At the DFT (PBE) level, TaWCSi (R3m, No. 160) (+1% (0001) biaxial strain) shows a lattice constant a of 3.138 Å, a lattice constant c of 19.41 Å, a density of 12.19 g/cm³, a mean distance to the nearest neighbour of 2.283 Å, a shortest distance from C to its first shell of neighbours of 2.121 Å and a longest distance from C to its first shell of neighbours of 2.182 Å.
According to DFT (PBEsol), BaTiO$_2$S (Pmm2, No. 25) has a lattice constant a of 3.708 Å, a lattice constant b of 4.769 Å, a lattice constant c of 4.888 Å, a density of 4.789 g/cm³, a mean distance to the nearest neighbour of 2.165 Å and a shortest distance from Ba to its first shell of neighbours of 3.009 Å.
According to DFT (PBE), PbSiO$_3$ (lead metasilicate) (Pm$\bar{3}$m, No. 221) has a lattice constant a of 3.747 Å, a density of 8.941 g/cm³ and a mean distance to the nearest neighbour of 2.029 Å. Experiment gives PbSiO3 (phase not stated) a density of 6.49 g/cm³ (298 K).
According to rVV10, TaSi4C3Ge2 (P3m1) has a lattice constant a of 3.061 Å, a lattice constant c of 18.13 Å, a density of 5.357 g/cm³, a mean distance to the nearest neighbour of 2.101 Å, a shortest distance from Ta to its first shell of neighbours of 2.125 Å and a longest distance from Ta to its first shell of neighbours of 2.125 Å.